Simulation summary

Within PBE, CaMg3F8 (space group Immm, #71) is found to have a volume of 12.6 Å³/atom.
Within PBE, the (11-20) surface of SiSn (space group P63/mmc) (3.8 Å film) is found to have a density of states within about 0.2 eV of the Fermi level of 0.621 states/eV per atom.